Calculated properties

1. cubic FeIr₃ intermetallic [Pm3̄m], uniaxial strain ∥ [001]: -0.8%: PBEsol+SOC magnetization M 0.00 Bohr magnetons per atom
2. rhombohedral platinum selenide (Pt₃Se₂) [R32]: optB86b-vdW volume per atom 19.0 Å^3/atom